DFT results

Within optB88-vdW, Sn8As6SeS (Immm) (remark: doubtful: it includes the strain energy of another functional's geometry) is found to have a formation energy referenced to the Cmmm phases of Sn4As3S and Sn4As3Se of 0.888 meV per atom.